Simulation summary

Calculations on a (11-20)-oriented surface of ordered AgCl$_{0.5}$Br$_{0.5}$ (space group R-3m) (3.9 Å film) with PET-MAD-S 1.6 (machine-learned potential) yield a surface formation energy of 0.27 J m⁻².
Calculations on a (111)-oriented surface of fcc metallic silver (7.2 Å film) with PBE yield a surface formation energy of 0.72 J m⁻². Measurements on Ag (Fm-3m) find a mean surface energy of 1.14 J/m².
Calculations on the (11-20) surface of RbAsF6 (space group R-3) (11.4 Å film) with PBEsol+D3(BJ) (remark: doubtful: it includes the strain energy of another functional's geometry) yield a surface formation energy of 0.19 J m⁻².
With PBE, we obtain for a (010)-oriented surface of ordered NbW$_{0.5}$Mo$_{0.5}$ (space group Cmm2) (9.2 Å film) a surface formation energy of 2.58 J m⁻².
Calculations on a (100)-oriented surface of ordered W$_{0.5}$Mo$_{0.5}$GeSi (space group C2/m) (4.0 Å film) with PET-OMat-S (machine-learned potential) yield a surface formation energy of 1.59 J m⁻².
With r2SCAN, we obtain for a (110)-oriented surface of ordered Cs$_{0.25}$Rb$_{0.75}$ (space group Fm-3m) (4.0 Å film) (remark: doubtful: it includes the strain energy of another functional's geometry) a surface formation energy of 0.09 J m⁻².
With PET-OMat-S (machine-learned potential), we obtain for a (100)-oriented surface of YCuAs$_2$ (space group P4/nmm) (3.9 Å film) a surface formation energy of 0.89 J m⁻².
With MACE-MPA-0 (machine-learned potential), we obtain for a (100)-oriented surface of ordered Ba$_{0.5}$Ca$_{0.5}$ZrO$_3$ (space group Imm2) (8.9 Å film) a surface formation energy of 1.04 J m⁻².